DFT results

formula  symmetry  case  theory  remark  result
wurtzite aluminum nitride  -  Y_Al–Sc_Al complex, charge state 0  r2SCAN  -  atoms-in-molecules (AIM) charge of one aluminum atom 3.7 Å from the defect's center 2.39 e; ⟨q_Bader⟩ over 2 Al atoms at 4.1 Å from the defect centre 2.40 e; atoms-in-molecules (AIM) charge of one nitrogen atom 4.2 Å from the defect's center -2.40 e; ⟨q_Bader⟩ over 2 Al atoms at 4.4 Å from the defect centre 2.40 e; atoms-in-molecules (AIM) charge of one aluminum atom 6.1 Å from the defect's center 2.40 e
3C-SiC (space group F-43m) with 1.56% of the Si atoms replaced by Ti (7.6×10²⁰ cm⁻³)  -  periodically repeated neutral dopants, lattice constants fixed at the undoped r2SCAN values, no SOC  HSE06 on r2SCAN geometries  not checked against measurements  mean energy of the lowest Ti d level in the conduction band above the valence band edge 3.94 eV; low-energy edge of the lowest titanium d level in the conduction band above the valence-band edge 3.60 eV; top of the lowest Ti d level in the conduction band above the valence band edge 4.45 eV; percent occupancy of the lowest Ti d resonant level in the conduction band 0.0 %; Ti-projected weight of the lowest Ti d state in the conduction band 61 %
Mo vacancy near the interface of amorphous SiO₂ on monolayer MoS₂  -  in monolayer MoS₂, 3.1 Å from interface 2, coordinated by 6 S  HISS  one site in one model; shallow levels aren't counted; includes a wider rearrangement of the stack; the carrier is trapped on other atoms nearby  charge state of lowest formation energy for EF at the MoS₂ monolayer VBM 1 e; net charge of the most stable defect state when the Fermi level is aligned with the CBM of the MoS₂ monolayer -2 e
amorphous In-Ga-Zn-O (In:Ga:Zn = 2:1:1)  -  O atom (bonded to 4 In; 3.95 Å from the defect) at interstitial H (charge +1; as a hydroxyl; nearest metals Ga at 2.3 Å, In at 2.6 Å, In at 2.8 Å, Ga at 3.1 Å and In at 3.2 Å)  r2SCAN  such values missed their lab check; a learned potential made the glass; includes a lasting rearrangement of the glass  ¹⁷O quadrupole coupling C_Q (eQV_zz/h) -1.39 MHz; quadrupolar asymmetry parameter ηQ 0.39
bare Al(111)  -  Al atom (in C2H6Al; bonded to 2 C, and to Al of the surface) of the adsorbed product of the step AlMe3 → AlMe2* + Me*, coverage 0.91 per nm²  r2SCAN ΔSCF on r2SCAN+rVV10 geometries  its lab check passed, but had no case like this; the product may have lower forms  BE(Al 2p3/2) relative to the Fermi edge with single-line experimental calibration 72.51 eV; Al 2p3/2 chemical shift referenced to the substrate's own Al 2p3/2 line -0.14 eV; initial-state part of BE(Al 2p3/2) − BE(substrate Al 2p3/2) -0.53 eV; Al 2p3/2 final-state shift vs. the substrate line 0.39 eV
alpha-gallium nitride  -  V_N–Sc_Ga complex, charge +2, spin 1/2, about Cs symmetry, nucleus: Ga with 3 N at 1.88 to 1.90 Å, 3.34 Å from the atom with the most spin, mean of 2 alike  HSE06  the isotropic part lacks core polarization  gallium-69 hyperfine parameter along the principal axis of weakest coupling -8.91 MHz; middle principal value of A(⁶⁹Ga) by magnitude -9.36 MHz; principal value of A(⁶⁹Ga) with the greatest magnitude 73.8 MHz
wurtzite-type ZnO containing 4.17 at.% substitutional sulfur on an anion basis  -  free of stress, Zn₄₈O₄₆S₂ per cell, easiest unconstrained route found for 180° polarization switching in 48 formula units  r2SCAN  not checked against measurements  ΔEsw (switching barrier) 58.1 meV per formula unit
cubic SrTiO3  Pm-3m  vanadium (V, which isn't a vacancy) on Ti's site  r2SCAN  -  shortest V–O bond length, q = 0 1.87 Å; off-center distance of the V dopant, charge state 0 0.00 Å; shortest V–O bond length, q = -1 1.96 Å; off-center distance of the V dopant, charge state -1 0.00 Å; shortest V–O bond length, q = -2 1.99 Å; off-center distance of the V dopant, charge state -2 0.00 Å
a-SiO₂ with F coverage of 4.1 nm⁻²  -  C atom (bonded to H, 2 C and Hf; one of 5 alike) of intact adsorbed HfCp(NMe2)3, adsorption density 0.69 nm⁻²  PBEsol ΔSCF on r2SCAN+rVV10 geometries  its lab check passed, but had no case like this; one small patch, and a learned potential made the glass; the surface is metastable, as it has a lower form  BE(C 1s) relative to E_vac of the surface prior to adsorption (single-line experimental calibration) 290.46 eV
fluorinated (1̄11) surface of monoclinic ZrO₂ with 18.0 F atoms per nm²  -  ligand transfer F* + AlCl(CH3)2 → Cl* + AlF(CH3)2, which hands Cl to a top Zr atom (originally bonded to 5 F and 3 O; already with 2 Cl in place of as many F), 1.33 nm² slab cell  r2SCAN+rVV10  not checked against measurements; the starting surface has a lower form; the surface is metastable, as it has a lower form  energy of the lowest-energy bound state located relative to the separated reactants -1.84 eV
WO₃ in the amorphous state  -  reaction W-O + H2 → W-H + H-O of one molecule with one W-O bond, at the top of the reaction barrier for one typical 1.83 Å bond, first shell of attacked W: 6 O, of departing O: 2 W, starting angle at O 112°  r2SCAN+rVV10  a learned potential made the glass; its cells are open ones, with large voids; reducing the cations instead may be far more favourable; the attacked bond doesn't fully break  imaginary wavenumber ν̃‡ with the spectator glass atoms fixed 1287 cm⁻¹; separation between the W under attack and the departing O 2.00 Å; distance of the molecule's attacking hydrogen atom from the attacked tungsten atom 1.89 Å; distance between the attacking H of the molecule and the transferred H 1.02 Å; distance between the leaving O and the transferred H 1.22 Å
reaction Rh(CH2CHCHCH2)(Cp)* → Rh(cyclo[CCHCHCHCH])(CH2CHCHCH2)* + H* on Rh(111) precovered with 5.7 NH per nm²  -  slab cell with a surface area of 1.57 nm²  harmonic transition-state theory on optB88-vdW//rev-vdW-DF2  the same calculation in rev-vdW-DF2 missed its lab check on clean surfaces' barriers; an adsorbate's ring lies on the surface, and has nearly left its metal; an adsorbed state may be short-lived; may be too fast, as any rise to the separated fragments isn't counted  log10(kf/s⁻¹) at 200 °C 8.5; log10(kf/s⁻¹) at 300 °C 9.3; log10(kf/s⁻¹) at 400 °C 9.9
V_O + 2 F near the m-HfO₂(001)/a-SiO₂ interface  -  in the amorphous SiO₂, 0.6 Å away from interface 1  HSE06  one site in one model; a metastable level; involves a charge at which the stack's own anions bond to each other; this method missed its lab check  Fermi level above the monoclinic HfO₂ VBM at which charge states +2 and +1 have equal formation energy 1.20 eV
ordered Ga₀.₂₅Al₀.₇₅P  P4̄3m  Cd_Al, chemically ordered alloy, growth conditions giving the lowest formation energy, Δμ(Cd) = -0.07 eV, Δμ(Al) = -1.23 eV with respect to elemental Cd and Al  r2SCAN with HSE06 band edges  not checked against measurements  defect formation energy at the valence band maximum (q = -1) 1.73 eV; defect formation energy with EF halfway between the VBM and CBM 0.58 eV
silicon (100) surface (2×1) whose dimers each carry one hydrogen atom and one OH group, with all the groups on the same side of the row  -  C atom (bonded to 3 H and N; one of 8 alike) of intact adsorbed Zr(NMe2)4, adsorption density 0.85 nm⁻²  r2SCAN ΔSCF on r2SCAN+rVV10 geometries  not checked against measurements; the surface is metastable, as it has a lower form; at best metastable, as a reacted form is lower  ΔEB C 1s relative to Zr(NMe2)4 in the gas phase, C with 3 H and N neighbours, averaged over 8 atoms -1.31 eV; initial-state part of the C 1s shift (relative to C bonded to 3 H and N in gaseous Zr(NMe2)4, a mean over 8 such atoms) 0.13 eV; screening part of the C 1s XPS binding-energy shift relative to C bonded to 3 H and one N in gas-phase TDMAZ, averaged over 8 such atoms -1.44 eV
Mo₃Si (trimolybdenum silicide)  Pm3̄n  one Br atom captured by the Mo monovacancy, Br coordination: 6 Mo + 3 Si  r2SCAN+rVV10 on rescaled r2SCAN geometries  not checked against measurements; the small cell strains the interstitial, raising its energy  binding energy Eb between the vacancy and the Br interstitial (zero-point vibrations omitted, positive if binding is favourable) 7.45 eV; Br–vacancy binding energy (relative to interstitial Br, positive for attraction, with r2SCAN ZPE correction) 7.47 eV